Simulation summary

Crystal, Case, Method, Remark, E − E_rutile [meV per formula unit]
anatase TiO2 with 1 Ta for Ti and 1 N for O in 8 formula units, "lowest arrangement found, stress-free", HSE06 on r²SCAN+rVV10 geometries, the same calculation in r2SCAN+rVV10 missed its lab check; these methods wrongly put other TiO2 phases below rutile, -100.6
anatase polymorph of TiO₂ doped substitutionally with 1 La (for Ti) and interstitially with 1 H per 8 formula units, "stress-free, lowest-energy arrangement identified", LDA, the same calculation in r2SCAN+rVV10 missed its lab check; the rutile cell is partly reconstructed; these methods wrongly put other TiO2 phases below rutile, -69.2
α-PbO2-type TiO2 with 1 Nd for Ti and 1 Ta for Ti in 8 formula units, "lowest arrangement found, stress-free", HSE06 on r²SCAN+rVV10 geometries, the same calculation in r2SCAN+rVV10 missed its lab check; functionals give different forms of the rutile cell; the α-PbO2-type cell is partly reconstructed; these methods wrongly put other TiO2 phases below rutile; the α-PbO2-type cell's phonons weren't tested, -91.2
brookite TiO2 with 2 Al for Ti and 2 F for O in 8 formula units, "stress-free, lowest-energy arrangement identified", HSE06 on r²SCAN+rVV10 geometries, the same calculation in r2SCAN+rVV10 missed its lab check; these methods wrongly put other TiO2 phases below rutile; the brookite cell's phonons weren't tested, -15.1
brookite TiO2 with 4 Al for Ti and 4 Sb for Ti in 8 formula units, "stress-free, lowest-energy arrangement identified", r²SCAN+rVV10, this method missed its lab check; these methods wrongly put other TiO2 phases below rutile; the brookite cell's phonons weren't tested, 144.7
anatase TiO₂ co-doped with 2 Mg and 4 Ta on Ti sites per 12 formula units, "stress-free, lowest-energy arrangement identified", LDA, the same calculation in r2SCAN+rVV10 missed its lab check; these methods wrongly put other TiO2 phases below rutile, -8.7
anatase polymorph of TiO₂ doped substitutionally with 1 Sc (for Ti) and interstitially with 1 H per 16 formula units, "stress-free, lowest-energy arrangement identified", HSE06 on r²SCAN+rVV10 geometries, the same calculation in r2SCAN+rVV10 missed its lab check; the rutile cell can't hold a distortion that may lower it; these methods wrongly put other TiO2 phases below rutile, -79.7
anatase TiO₂ with 1 Ti replaced by Te in a supercell of 16 formula units, cell relaxed at zero pressure, LDA, the same calculation in r2SCAN+rVV10 missed its lab check; these methods wrongly put other TiO2 phases below rutile, -5.1